First-principles data

With r2SCAN+rVV10, we obtain for an isolated Ag adatom on Cu(100) a shortest distance to an Cu atom at the most stable adsorption site of 2.57 Å, a height above the topmost atom of the clean surface at the most stable adsorption site of 1.85 Å, a Bader partial charge at the energetically preferred site of -0.06 e and an abs(μ_spin) on the adatom (Hirshfeld, lowest site) of 0.00 μ_B.